DFT results

[r2SCAN] NbTa2C3 (P-62m), (10-11)-oriented surface, 7.5 Å film: work function = 4.81 eV
[PBE] NiTiSi (P4/nmm), (100)-oriented surface, 3.6 Å film: density of states within about 0.2 eV of the Fermi level = 1.235 states/eV per atom